Simulation summary

Formula	Functional	Refractive index extrapolated to infinite wavelength	High-frequency dielectric constant ε_∞	Refractive index at 589 nm	Photon energy at which the direct absorption coefficient reaches 1 μm⁻¹ [eV]	Calculated blueshift of the absorption onset from the bandgap [eV]	Photon energy at which the direct absorption coefficient reaches 10 μm⁻¹ [eV]
pyrite-type osmium(IV) sulfide	r2SCAN shifted to the HSE06 gap+SOC	3.62	13.1	4.01	1.30	0.60	2.80